a-SiO$_{2}$ with a surface OH coverage of 4.1 per nm², trimethylindium adsorbed on a full inhibitor layer of (dimethylamino)trimethylsilane (bound by SiMe3(NMe2) + H* → SiC3H9* + C2H7N; 2.8 per nm²), 1.45 nm² cell by ωB97M-V//r²SCAN+rVV10 (remark: not checked against measurements; one patch of a glass that a learned potential made; the slab has a lower form) -> adsorption energy for molecular (undissociated) adsorption, negative if favourable -0.71 eV